| Crystal | Symmetry | Case | Method | Remark | Result |
|---|---|---|---|---|---|
| pyrite-type GeN2 | Pa-3, no. 205 | - | DFT-LDA | - | mean atomic volume 8.4 Å³/atom |
| CaCuSb | P63/mmc | on the lattice of CaCuAs | DFT (PBEsol) | - | computed band-gap energy 0.00 eV |
| TiTaNbMo3 | Cmm2, no. 35 | - | DFT (PBEsol) | - | electron-phonon resistivity at 300 K 12.6 μΩ-cm |
| RbFeSe2 | I-4m2 | - | WC | not the ground state | net magnetic moment μ 0.59 Bohr magnetons per atom |